Q: What does r²SCAN give for BaZr4Tc2RuSn (P4/nmm)?
A: The compression modulus is 64 GPa.

Task: estimate the r²SCAN+rVV10 result for Cs<sub>6</sub>Ag<sub>3</sub>MnTa<sub>2</sub>Te<sub>12</sub> (#70).
Answer: volumetric mass density 5.38 g/cm3, energy relative to competing phases 59 meV/atom and cohesive energy of the solid 3.42 eV per atom

Q: What does r²SCAN give for vanadium monosulfide (VS) (#59)?
A: The ⟨γ⟩_Wulff is 0.80 J/m^2, the flatness of the Wulff construction is 1.06, the elongation of the Wulff shape is 1.05 and the E<sub>f</sub> of a 5 nm nanoparticle is -1.091 eV per atom.

Q: What does DD-r²SCANH with spin-orbit coupling give for Li<sub>5</sub>TlO<sub>4</sub> (#137)?
A: The calculated band gap is 4.47 eV.

Task: estimate the r²SCAN result for Fe<sub>4</sub>GaAl<sub>5</sub> (#47).
Answer: average energy of a set of vacancies 0.34 eV

Q: What does r²SCAN give for Ca<sub>4</sub>MgPt<sub>3</sub> (#140)?
A: The calculated band gap is 0.00 eV.

Task: estimate the DD-RSH-CAM with spin-orbit coupling result for Na<sub>3</sub>H<sub>5</sub>Se<sub>4</sub>O<sub>16</sub> (#2).
Answer: calculated excess of the smallest direct bandgap over the fundamental bandgap at the DD-RSH-CAM level 0.00 eV

Q: What does r²SCAN give for GaTiO<sub>3</sub>F (#84)?
A: The calculated band gap is 2.70 eV.